When BaCuCoF6 [C2, No. 5] is calculated with r2SCAN+U, the elastic constant C44 is 27.8 GPa, the elastic constant C55 is 31.0 GPa, the elastic constant C66 is 9.0 GPa, the elastic constant C15 is 11.5 GPa, the elastic constant C25 is -15.8 GPa and the elastic constant C35 is 4.0 GPa.
When La4FeGa3O12 [P-1, No. 2] is calculated with r2SCAN+U, the elastic constant C45 is -0.7 GPa, the elastic constant C46 is 1.3 GPa and the elastic constant C56 is -0.5 GPa.
We ran r²SCAN on Hf2NbSn [P4/mmm, No. 123] and found that its elastic constant C11 is 170 GPa, its elastic constant C12 is 121 GPa, its elastic constant C13 is 88.6 GPa, its elastic constant C33 is 194 GPa, its elastic constant C44 is 77.2 GPa and its elastic constant C66 is 67.3 GPa.
When MgCdO2 [Cm, No. 8] is calculated with r²SCAN, the elastic constant C11 is 180 GPa, the elastic constant C12 is 68.2 GPa, the elastic constant C13 is 91.9 GPa, the elastic constant C22 is 166 GPa, the elastic constant C23 is 95.8 GPa and the elastic constant C33 is 164 GPa.
When MnCoNi4 [Pmmm, No. 47] is calculated with r²SCAN, the elastic constant C11 is 353 GPa, the elastic constant C12 is 159 GPa, the elastic constant C13 is 55.0 GPa, the elastic constant C22 is 266 GPa, the elastic constant C23 is 168 GPa and the elastic constant C33 is 332 GPa.
When Ca3Ag2Sn [P-3m1, No. 164] is calculated with r²SCAN, the elastic constant C11 is 79.0 GPa, the elastic constant C12 is 27.2 GPa, the elastic constant C13 is 20.8 GPa, the elastic constant C33 is 84.6 GPa, the elastic constant C44 is 23.1 GPa and the elastic constant C14 is -6.5 GPa.
When TiTeSe4 [P2/m, No. 10] is calculated with r2SCAN+rVV10, the elastic constant C11 is 31.4 GPa, the elastic constant C12 is 12.6 GPa, the elastic constant C13 is 13.3 GPa, the elastic constant C22 is 108 GPa, the elastic constant C23 is 26.0 GPa and the elastic constant C33 is 121 GPa.
When Sc2AuAl3 [R-3m] is calculated with r²SCAN, the elastic constant C11 is 199 GPa, the elastic constant C12 is 51.9 GPa, the elastic constant C13 is 62.8 GPa, the elastic constant C33 is 220 GPa, the elastic constant C44 is 70.3 GPa and the elastic constant C14 is -1.5 GPa.
When Ba2PtZn2 [C2/m, No. 12] is calculated with r²SCAN, the elastic constant C44 is 14.5 GPa, the elastic constant C55 is 15.8 GPa, the elastic constant C66 is 13.1 GPa, the elastic constant C15 is -3.5 GPa, the elastic constant C25 is -2.2 GPa and the elastic constant C35 is -6.4 GPa.
When Mg5Ga [Cmmm, No. 65] is calculated with r²SCAN, the elastic constant C44 is 28.7 GPa, the elastic constant C55 is 27.8 GPa and the elastic constant C66 is 26.6 GPa.
When HfZrGe4 [Amm2] is calculated with r²SCAN, the elastic constant C11 is 240 GPa, the elastic constant C12 is 83.8 GPa, the elastic constant C13 is 71.2 GPa, the elastic constant C22 is 213 GPa, the elastic constant C23 is 71.6 GPa and the elastic constant C33 is 176 GPa.
We ran r²SCAN on Ca3FeN3 [Cmcm, No. 63] and found that its elastic constant C44 is 53.7 GPa, its elastic constant C55 is 35.6 GPa and its elastic constant C66 is 37.1 GPa.
When Ca2Ni2Si [Fdd2] is calculated with r²SCAN, the elastic constant C44 is 25.4 GPa, the elastic constant C55 is 36.1 GPa and the elastic constant C66 is 43.8 GPa.
When SrNiGa4 [Cmcm, No. 63] is calculated with r²SCAN, the elastic constant C44 is 43.1 GPa, the elastic constant C55 is 59.8 GPa and the elastic constant C66 is 44.2 GPa.
When HoNiGa2 [Cmcm] is calculated with r²SCAN, the elastic constant C44 is 62.2 GPa, the elastic constant C55 is 103 GPa and the elastic constant C66 is 47.4 GPa.
When Ta4Nb5Pd [P4/mmm, No. 123] is calculated with r²SCAN, the elastic constant C11 is 265 GPa, the elastic constant C12 is 161 GPa, the elastic constant C13 is 152 GPa, the elastic constant C33 is 254 GPa, the elastic constant C44 is 40.2 GPa and the elastic constant C66 is 48.1 GPa.